## orthorhombic TiSi2 (space group Cmcm), Mg_i diffusion, axes a < c < b
RPBE on r2SCAN geometries results
remark: not checked against measurements
activation energy for migration in the [100] direction: 1.17 eV
migration barrier within the (010) plane: 1.25 eV
Em (3D): 1.72 eV
highest saddle-point energy along the Mg diffusion path relative to bulk Mg: 5.80 eV

## tetragonal Ru2Al3 (space group I4/mmm), W diffusion by exchange with a vacancy, on Al's site, paired with a vacancy of Al
r2SCAN meta-GGA results
remark: not checked against measurements; activation energies built on it missed their lab check
migration barrier within the (001) plane: 1.73 eV
upper bound on the migration barrier for three-dimensional diffusion: 4.10 eV
maximum saddle-point energy of the dopant-moving jumps, with the lowest dopant–vacancy pair as zero: 1.73 eV

## trigonal V2N (space group P-31m), Ge_i diffusion
optB86b-vdW on r2SCAN geometries results
remark: not checked against measurements
migration barrier within the (001) plane: 1.77 eV
Em (3D): 2.69 eV
highest saddle-point energy along the Ge diffusion path relative to bulk Ge: 6.47 eV

## hexagonal MoC (space group P-6m2), Ti_i diffusion
HSE06 on r2SCAN geometries results
remark: not checked against measurements; a hybrid on so coarse a k-mesh is unreliable in a metal
migration barrier within the (001) plane: 2.56 eV